Simulation summary

| Crystal | Symmetry | Method | ΔH<sub>f</sub> [eV per atom] |
|---|---|---|---|
| tetragonal ZnBeS<sub>2</sub> | P-4m2 | HSE06 | -1.04 |